GGA-PBEsol predicts that SnCoDy (Pnma) has an energy of formation of -0.5 eV per atom. r²SCAN gives Ge32PoSe31 (Pm-3m) an energy of formation of -0.1 eV per atom. HSE predicts that γ-lithium metaborate has an energy of formation of -2.5 eV per atom. Experimentally, LiBO2 (P21/c) has a formation enthalpy of -1019.2 kJ/mol (298.15 K). r²SCAN predicts that Na4TeO5 (P-1) has an energy of formation of -1.7 eV per atom. r²SCAN gives AuNb8Ta7C16 (P-1) (non-spin-polarized) an energy of formation of -0.5 eV per atom. r2SCAN+rVV10 predicts that V3Sr2O9 (Cc) has an energy of formation of -3.0 eV per atom. r2SCAN+rVV10 gives sellaite (magnesium fluoride) an energy of formation of -3.9 eV per atom. Experimentally, it has a formation enthalpy of -1102 kJ/mol (sellaite, 298 K). r2SCAN+D4 gives GaSb24As7S48 (Cm) an energy of formation of -0.3 eV per atom. r²SCAN gives Ta3YO9 (P21/m) an energy of formation of -3.3 eV per atom. r2SCAN+rVV10 predicts that CdAg2SiS4 (Pc) has an energy of formation of -0.6 eV per atom. r2SCAN+rVV10 gives ScYO2 (R-3m) an energy of formation of -3.2 eV per atom. HSE gives TlYO3 (R3c) an energy of formation of -2.1 eV per atom. r²SCAN predicts that FeDyBr (R-3m) has an energy of formation of -1.0 eV per atom. r²SCAN gives MnSiF6 (manganese fluorosilicate) (R-3) an energy of formation of -3.2 eV per atom. r2SCAN+rVV10 predicts that ZnCuYAs2 (P3m1) has an energy of formation of -0.8 eV per atom. r2SCAN+rVV10 gives In8Ag3Sr3 (Immm) an energy of formation of -0.4 eV per atom.